Calculated properties

Si, nearest-neighbor N_{i}–O_{i} pair, charge 0, spin 1/2, about Cs symmetry, nucleus: Si with 4 Si at 2.34 to 2.36 Å, 3.78 Å from the atom with the most spin, mean of 2 alike; DFT-HSE06 (remark: this charge is never the stable one); integrated spin magnetization in the atom's Voronoi volume: 0.031 electrons; s-projected spin magnetization within the atom's PAW sphere: 0.003 electrons; local p-channel spin population (PAW-sphere projection): 0.010 electrons; d-projected spin magnetization within the atom's PAW sphere: 0.001 electrons
monoclinic HfO2, nearest-neighbor C_{O}–F_{O} pair, charge +2, spin 1/2, on the O site with 3 Hf at a mean 2.08 Å and the O site with 3 Hf at a mean 2.08 Å, about C1 symmetry, nucleus: Hf with 5 O at 2.09 to 2.16 Å, 1 C at 2.20 Å and 1 F at 2.25 Å, 2.2 Å from the atom with the most spin; DFT-HSE06; integrated spin magnetization in the atom's Voronoi volume: 0.029 electrons; local p-channel spin population (PAW-sphere projection): 0.002 electrons; d-projected spin magnetization within the atom's PAW sphere: 0.019 electrons
4H-SiC (P63mc), Cl on C's site next to a vacancy of C, 4H polytype, charge +2, spin 1/2, on the quasi-cubic site of C and the quasi-cubic site of C, about C1 symmetry, nucleus: Si with 4 C at 1.88 to 1.89 Å, 6.25 Å from the atom with the most spin; PBEsol on HSE06 geometries; integrated spin magnetization in the atom's Voronoi volume: 0.014 electrons
β-Si3N4, point defect Cr_{Si}, charge -2, spin 2, about Cs symmetry, nucleus: N with 2 Si at 1.65 to 1.66 Å and 1 Cr at 1.94 Å, 1.94 Å from the atom with the most spin; r²SCAN on HSE06 geometries; integrated spin magnetization in the atom's Voronoi volume: 0.039 electrons